DFT results

Compound & Case & Theory & Remark & (-2/-3) CTL above the VBM [eV] \\
\hline
sinoite (disilicon dinitride oxide) & nearest-neighbor V_Si–F_O pair & r2SCAN & F_O–v_Si(-3) may not be converged & 3.10 \\